DFT results

Al2BNP2 (Cm) by DD-PBE0 -> theoretical smallest direct gap 1.091 eV
LaHCl2 (R3m) by HSE06+D3(BJ) -> volume 21.6 Å³/atom
YCuSn (P4/nmm) by PET-OMat-S (machine-learned potential) -> lowest optical phonon at the zone centre (negative if imaginary) 69.93 cm⁻¹
Zr₄Si₂CN (P3̄m1), lattice fixed to that of Ti₄Si₂CN by r2SCAN -> lowest optical phonon at the zone centre (negative if imaginary) 119.3 cm⁻¹